We ran r²SCAN+rVV10 on a Si atom (in C4H11NSi; bonded to H and N, and to O and Ir of the surface) of reacted SiH3(NEt2) (split into C4H11NSi (on Ir and O), OH (with O from the slab, with no bond to the surface) and H (on Ir)) on Ir(111), with a quarter layer of O in fcc hollows (2×2) (coverage 0.98 per nm²) (remark: other products may be lower) and found that its bond length d(Si-H) is 1.48 Å, its bond length d(Si-N) is 1.86 Å, its bond length between adsorbate Si and surface O is 1.65 Å, its bond length between adsorbate Si and surface Ir is 2.32 Å and its z − z(top heavy atom of the adsorbate-free surface) is 1.1 Å.
We ran r²SCAN+rVV10 on a surface Si atom (bonded to H and 2 Si, and to Ge of the adsorbate; 1.5 Å below the adsorbate-free surface's top heavy atom) beside reacted GeCl4 (split into Cl3Ge (on Si) and Cl (on Si)) on OH/H-terminated Si(100)-(2×1) (one of each per dimer, all OH on the same side of the dimer row) (0.85 nm⁻² coverage) (remark: the surface is metastable, as it has a lower form; includes a rearrangement of the slab; other products may be lower) and found that its bond length d(Si-H) is 1.50 Å, its min. Si-Si bond distance is 2.34 Å, its maximum Si–Si bond length is 2.35 Å and its Si–Ge bond length to the adsorbate is 2.40 Å.
When a Si atom (in C8H19N2Si; bonded to H and 2 N, and to N of the surface) of reacted SiH2(NHtBu)2 (split into C8H19N2Si (on N and Si), H (on Si) and 2 × H (on N)) on clean β-Si3N4(0001) surface (0.67 nm⁻² coverage) is calculated with r²SCAN+rVV10 (remark: the surface is metastable, as it has a lower form; other products may be lower), the bond length d(Si-H) is 1.46 Å, the minimum bond distance r_min(Si–N) is 1.75 Å, the largest bond length d(Si–N) is 1.84 Å, the bond length between adsorbate Si and surface N is 1.88 Å and the z − z(top heavy atom of the adsorbate-free surface) is 1.1 Å.
When a Si atom (in SiH3; bonded to 3 H, and to O of the surface) of the adsorbed product of the step O-H* + SiH3(NiPr2) → O-SiH3* + HNiPr2 on (111) surface of TiN with a full oxygen overlayer where the next nitrogen layer would lie and hydrogen on every third oxygen atom (1.08 nm⁻² coverage) is calculated with r²SCAN+rVV10 (remark: an idealized termination; the product may have lower forms), the bond length d(Si-H) is 1.48 Å, the bond length between adsorbate Si and surface O is 1.68 Å and the z − z(top heavy atom of the adsorbate-free surface) is 1.7 Å.
We ran r²SCAN+rVV10 on a Si atom (bonded to 2 H and 2 N, and to 2 Mo of the surface) of intact adsorbed SiH2(NMe2)2 on pristine Mo(110) (0.89 nm⁻² coverage) and found that its bond length d(Si-H) is 1.68 Å, its minimum bond distance r_min(Si–N) is 1.73 Å, its largest bond length d(Si–N) is 1.84 Å, its bond length between adsorbate Si and surface Mo is 2.54 Å and its z − z(top heavy atom of the adsorbate-free surface) is 2.0 Å.